Computed values

At the r2SCAN+rVV10 + SOC level, Cu adatom on free-standing monolayer 2H-MoS$_2$ (remark: depends on the cell's size; such values missed their lab check) shows a (0/-1) level relative to the valence band maximum of 2.15 eV, a (0/-1) level's depth below the conduction band minimum of -0.42 eV and a (0/-1) charge transition level relative to the vacuum level of -3.97 eV.

According to r2SCAN, In_Ag at the unstable stacking fault along the 1/6[11$\bar{2}$] slip path on (111) in Ag in #225 has a Q$_{Bader}$(In), site nearest the fault plane of 0.45 e, a distance between indium and its closest atom, for In on the site nearest the fault plane of 2.863 Å, a Bader charge of In far from the fault of 0.46 e, an In nearest-neighbour distance far from the fault plane of 2.924 Å and a ΔV$_{rel}$ at a site remote from the fault plane of 4.2 Å3.

At the r2SCAN level, dissolved Mo in TaSi2 in P6222 (rich limits set by the pure elements or spontaneous vacancies, ignoring other compounds) (remark: this method missed its lab check; this route is in doubt) shows a Ta-rich equilibrium activation enthalpy of diffusion via V_Ta, with its most stable site as the zero of energy of 9.09 eV and an equilibrium activation energy Q for diffusion via Ta vacancies in the Si-rich limit, measured from its lowest-energy site of 7.71 eV.

According to CCSD(T)//ωB97X-D3(BJ), gaseous RhH2F (name: fluorodihydridorhodium) (remark: not checked against measurements) has a negative-ion vertical detachment energy of 2.91 eV.

At the HSE06 ΔSCF on r2SCAN+rVV10 geometries level, a Cl atom (in Cl2H2NZr; bonded to Zr; one of 2 alike) of the adsorbed product of the step O-ZrCl3* + NH3 → O-ZrCl2(NH2)* + HCl (earlier: ZrCl4 binds at O-H and loses Cl as HCl) on α-cristobalite SiO$_2$(101) surface with 4.9 single silanol groups per nm² (adsorbate coverage of 0.61 per nm²) (remark: its lab check passed, but had no case like this; the product may have lower forms) shows a Cl 2p3/2 binding energy (referenced to the vacuum level of the adsorbate-free surface, calibrated to one measured line) of 204.71 eV.

At the ωB97M-V//ωB97X-D3(BJ) level, the vapor-phase elimination of atomic Cl from BHCl$_2$ to give BHCl (remark: not checked against measurements) shows a dissociation energy at 0 K of 5.29 eV.

According to rev-vdW-DF2, atomic Al adsorbed on Al/Ni-terminated NiAl(110) precovered with 10.7 O per nm² (cell cross-section 0.94 nm^2) has a shortest Al–Ni bond length between adsorbate and surface of 2.44 Å and a d$_{min}$(Al_ads-Al_surf) of 2.70 Å.

At the ωB97M-V/C-PCM//B3LYP-D4 level, aqueous-phase scission of the germanium–oxygen bond in Ge(OH)$_2$F-OGe(OH)$_3$ (a molecular model for GeO$_2$) by the HF$_2$⁻ ion (3 additional explicit water molecules, 1 M etchant, associative mechanism) (remark: this method missed its lab check) shows a G(TS4) − G(separated reactants) for Ge-O cleavage at 25 °C of -19.5 kJ/mol and a relative Gibbs energy of the post-reaction complex (25 °C, separated reactants as zero) of -36.9 kJ/mol.